| Crystal | Space group | System | Method | Remark | Result |
|---|---|---|---|---|---|
| β-Ga<sub>2</sub>O<sub>3</sub> | C2/m, No. 12 | (1 0 0) surface plane, t<sub>film</sub> = 12.1 Å | r2SCAN | doubtful: it includes the strain energy of another functional's geometry | surface energy γ 0.7 J/m2 |
| monoclinic TiSc<sub>2</sub>SiO<sub>7</sub> | Cm, No. 8 | - | LDA | - | formation enthalpy -3.6 eV per atom |
| monoclinic V<sub>2</sub>MgO<sub>6</sub> | C2/m, No. 12 | (0 1 0) surface plane, t<sub>film</sub> = 5.2 Å | PBE | - | VBM depth below vacuum 7.6 eV |
| monoclinic Ti<sub>2</sub>Hf | C2/m, No. 12 | - | r2SCAN+D3(BJ)-ATM+SOC | - | density of states within about 0.2 eV of the Fermi energy 0.950 states/eV per atom |
| tetragonal YOCl | P4/nmm, No. 129 | Sr on the Y site, 1/8 substitution | PET-OMat-S (machine-learned potential) | - | substitution energy 2.5 eV |
| trigonal SnSi<sub>2</sub>Ge<sub>3</sub> | P3m1, No. 156 | Fe on the Sn site, 1/4 substitution | PBEsol | - | cell parameter a 3.959 Å; c-axis lattice parameter 9.990 Å; avg. dopant–NN distance (4 neighbors) 2.295 Å; ΔV/V (per-atom volumes) -4.022 % |
| rhombohedral Ru<sub>2</sub>BiTiO<sub>6</sub> | R3, No. 146 | - | PW91 | - | maximum site-projected spin moment 0.445 Bohr magnetons |
| lacunar spinel GaMo<sub>4</sub>S<sub>8</sub> | F-43m, No. 216 | (0 0 1) surface plane, t<sub>film</sub> = 9.7 Å | LDA | - | net magnetic moment μ 0.0 μB per atom |